DFT results

formula	system	method	remark	result
Fe2P-type Pd$_{2}$Si(10$\bar{1}$0) deposited on tetragonal Y$_{2}$Ge$_{2}$O$_{7}$(100)	-	r2SCAN+rVV10 with HSE06 band edges	this method failed a lab check: a barrier's change between two metals on one substrate	electron barrier 1.87 eV; hole barrier 3.96 eV
Al0.4375Ga0.5625P/Al0.5625Ga0.4375P on GaP(001)	-	HSE06 + spin-orbit coupling	-	electron barrier from the first layer into the second -0.079 eV; hole barrier from the first layer into the second 0.074 eV; calculated first layer's gap 2.216 eV; calculated second layer's gap 2.211 eV
Tl(0001) on a MoSi$_{2}$(101) (molybdenum disilicide structure) substrate	-	r2SCAN+rVV10	-	work of separation 1.48 J/m²; work of adhesion (at most twice the metal's surface energy) 0.94 J/m²; contact angle 0 degrees; spacing 2.29 Å
Al in place of Si at the interface of MoSi2(110) on Si(111)	1.95×10¹⁴ per cm²	DFT-r2SCAN	the contact is strongly strained; an idealized interface; this method failed its lab check	energy relative to the main interface site (in place of Si, in the interior of Si) 1.09 eV; energy relative to the main interface site (in place of Si, in the sixth atomic layer of Si) 1.02 eV; energy relative to the main interface site (in place of Si, in the third atomic layer of Si) 0.84 eV; energy relative to the main interface site (in place of Si, in the first atomic layer of Si) 0.69 eV; energy relative to the main interface site (in place of Si, in the first atomic layer of MoSi2) 0.00 eV; energy relative to the main interface site (in place of Si, in the second atomic layer of MoSi2) 0.15 eV
tetragonal SnO(001)/tetragonal Cu$_{2}$CdSnS$_{4}$(001) junction	-	r2SCAN+rVV10	-	work of separation 0.55 J/m²; shortest distance across 2.76 Å; interface dipole -0.44 eV
hexagonal MoTe$_{2}$(0001)/B3 AlSb(110) heterostructure	-	r2SCAN+rVV10 with HSE06 band edges	-	valence offset (film less substrate) -0.02 eV; conduction offset (film less substrate) -0.37 eV
a-Al$_{2}$O$_{3}$ on top of Ga$_{2}$AsSb	-	r2SCAN with hybrid band edges	a learned potential made the glass; this method failed its lab check	electron barrier 2.647 eV; hole barrier 4.198 eV
rhombohedral CaCN$_{2}$(11$\bar{2}$0)/trigonal ZrS$_{2}$(0001) junction	-	r2SCAN+rVV10	-	work of separation 0.35 J/m²; shortest distance across 2.94 Å; interface dipole -0.70 eV
Al$_{0.9375}$Ga$_{0.0625}$As/Al$_{0.3125}$Ga$_{0.6875}$As heterostructure on GaAs(001)	-	HSE06 + spin-orbit coupling	-	electron barrier from the first layer into the second 0.115 eV; hole barrier from the first layer into the second -0.366 eV; calculated first layer's gap 1.968 eV; calculated second layer's gap 1.718 eV
Cu$_{3}$Au(111) on a Ni$_{2}$Si(100) (Co2Si structure) substrate	-	r2SCAN+rVV10	-	work of separation 3.00 J/m²; work of adhesion (at most twice the metal's surface energy) 3.00 J/m²; spacing 1.56 Å
trigonal BaSb$_{2}$O$_{6}$(10$\bar{1}$2)/orthorhombic Ta$_{3}$I$_{7}$(001) junction	-	r2SCAN+rVV10	-	work of separation 0.24 J/m²; shortest distance across 2.91 Å; interface dipole 0.32 eV
AlN(0001)/MoP interface	-	DFT-r2SCAN	-	interface energy 2.07 J/m²